Simulation summary

## stannite copper zinc germanium selenide, Li_Ge, 1 in 4
GAM results
calculated HOMO-LUMO gap: 0.000 eV

## D0a Pt3Nb, Au_Pt (site 2 of 2), 1 in 24
DFT (PBEsol) results
substitution energy E_sub: 0.75 eV